CsCl-type ZrRu, r2SCAN structure
functional: r²SCAN + SOC
ballistic conductance per area (across the (001) plane): 0.431 ×10¹⁵ S/m²
ballistic conductance per area (across the (110) plane): 0.427 ×10¹⁵ S/m²
ballistic conductance per area (across the (111) plane): 0.425 ×10¹⁵ S/m²